Computed values

Si(111), with one H on each top Si atom, reaction Si-H* + SiCl4 → Si-SiCl3* + HCl (ligand exchange on a hydrogen-ended surface), 1.15 nm² cell / HSE06-D3(BJ)//r2SCAN+rVV10 (remark: its k-points omit Γ, so the gap may be too wide) / E_LUMO of the reacted slab vs. vacuum (any gas-phase product removed): -3.77 eV